DFT results

NbMoTi₂O₈ (space group C222, #21) by r2SCAN => density of states within about 0.4 eV of the Fermi level 0.230 states/eV per atom, spin polarisation near the Fermi level 78.36 %, largest spin moment on one atom 2.187 μB
PuGe3 (space group Pm-3m) by PBEsol (remark: not the ground state) => density of states within about 0.4 eV of the Fermi level 1.273 states/eV per atom, largest spin moment on one atom 4.633 μB